Neutral interstitial N (N_i) in Y4GaN3 [P63/mmc] (48-atom cell) was studied in HISS, where its electronic density of states near the Fermi level (within about 0.4 eV) equals 0.200 states/eV per atom.